Computed values

HSE06 on r2SCAN geometries predicts that an O atom (bonded to 3 Ga; 3.03 Å from the defect) at interstitial H (charge -1; as H on metal; nearest metals Ga at 1.6 Å, Ga at 2.3 Å, Ga at 2.6 Å, Ga at 3.0 Å and Ga at 3.2 Å) in amorphous Ga-Zn oxide (Ga:Zn = 5:1) (remark: such values missed their lab check; a learned potential made the glass; usually not the lowest form at this charge) has a ¹⁷O quadrupolar coupling constant C_Q of 5.82 MHz.
r2SCAN meta-GGA gives an O atom (bonded to 4 In at 2.14 to 2.37 Å) in amorphous oxide with a metal composition of In:Ga:Zn = 3:1:1 (defect-free, quenched sample 6) (remark: such values missed their lab check; a learned potential made the glass) a ¹⁷O quadrupolar coupling constant C_Q of -2.92 MHz and an EFG asymmetry parameter η of 0.22.
HSE06 on r2SCAN geometries predicts that an O atom (bonded to 3 Ga at 1.85 to 1.90 Å) in amorphous ternary oxide containing gallium and zinc in a mole ratio of 2 to 1 (defect-free, quenched sample 6) (remark: such values missed their lab check; a learned potential made the glass) has a ¹⁷O quadrupolar coupling constant C_Q of 5.89 MHz.
HSE06 on r2SCAN geometries predicts that an O atom (bonded to 1 In and 3 Zn at 1.94 to 2.36 Å) in amorphous oxide with a metal composition of In:Ga:Zn = 1:3:6 (defect-free, quenched sample 8) (remark: such values missed their lab check; a learned potential made the glass) has a ¹⁷O quadrupolar coupling constant C_Q of -2.84 MHz.
LAK on r2SCAN geometries gives an O atom (bonded to 2 Ga and 1 Zn; 3.10 Å from the defect) at an O vacancy (charge +2; the missing O was bonded to 2 Ga and 1 Zn; nearest metals Zn at 2.6 Å, Ga at 2.9 Å, Ga at 3.0 Å, Zn at 3.1 Å and Zn at 3.2 Å) in amorphous In-Ga-Zn oxide (In:Ga:Zn = 1:1:2) (remark: such values missed their lab check; a learned potential made the glass; includes a lasting rearrangement of the glass) a ¹⁷O quadrupolar coupling constant C_Q of 3.77 MHz.
r2SCAN meta-GGA gives an O atom (bonded to 4 In; 2.46 Å from the defect) at an O vacancy (charge +2; the missing O was bonded to 3 In; nearest metals In at 1.8 Å, In at 2.4 Å, In at 2.5 Å, In at 3.2 Å and In at 3.3 Å) in amorphous oxide with a metal composition of In:Ga:Zn = 10:1:1 (remark: such values missed their lab check; a learned potential made the glass; the sign means little, as η is near 1) a ¹⁷O quadrupolar coupling constant C_Q of -1.93 MHz and an EFG asymmetry parameter η of 0.93.
r2SCAN meta-GGA predicts that an O atom (bonded to 3 Ga; 3.18 Å from the defect) at interstitial H (charge -1; as H on metal; nearest metals Ga at 1.5 Å, Ga at 3.0 Å, Ga at 3.0 Å, Ga at 3.2 Å and Ga at 3.3 Å) in amorphous ternary oxide containing indium and gallium in a mole ratio of 1 to 5 (remark: such values missed their lab check; a learned potential made the glass; usually not the lowest form at this charge) has a ¹⁷O quadrupolar coupling constant C_Q of 4.86 MHz and an EFG asymmetry parameter η of 0.05.
LAK on r2SCAN geometries gives an O atom (bonded to 1 In and 3 Zn; 3.54 Å from the defect) at an O vacancy (charge +2; the missing O was bonded to 1 Ga and 3 Zn; nearest metals Ga at 1.8 Å, Zn at 2.0 Å, Zn at 2.3 Å, Zn at 2.5 Å and Ga at 2.9 Å) in amorphous In-Ga-Zn oxide (In:Ga:Zn = 1:1:4) (remark: such values missed their lab check; a learned potential made the glass) a ¹⁷O quadrupolar coupling constant C_Q of -1.31 MHz.